Calculated properties

Fe6GeSi in P-4m2, tetragonal, SL with (m, n) = (2, 2) by DFT (LDA) -> ΔH_f -0.22 eV per atom
wolframite-type NbO4Sc by LAK (remark: doubtful: it includes the strain energy of another functional's geometry) -> ΔH_f -3.47 eV per atom
NbPt2Se6TaTe2 in P3m1, trigonal, SL with (m, n) = (1, 1) by rVV10 -> ΔH_f -0.42 eV per atom
SrLi2O2 in I41/amd by DFT-PBEsol -> ΔH_f -2.08 eV per atom